Simulation summary

[HSE06] Al_Zn with added H near the a-Al₂O₃/a-InGaZn₄O₇ interface, d_int = 6.7 Å (in a-InGaZn₄O₇, from interface #1) (remark: one site in one model; not checked against measurements): hydrogen binding energy with respect to interstitial H 6.9 Å into amorphous InGaZn₄O₇ (positive = bound), Fermi level at the valence-band maximum of amorphous InGaZn₄O₇ = -0.29 eV, hydrogen binding energy with respect to interstitial H 6.9 Å into amorphous InGaZn₄O₇ (positive = bound), Fermi level in the middle of the amorphous InGaZn₄O₇ band gap = -0.29 eV, hydrogen binding energy with respect to interstitial H 6.9 Å into amorphous InGaZn₄O₇ (positive = bound), Fermi level at the conduction-band minimum of amorphous InGaZn₄O₇ = -0.29 eV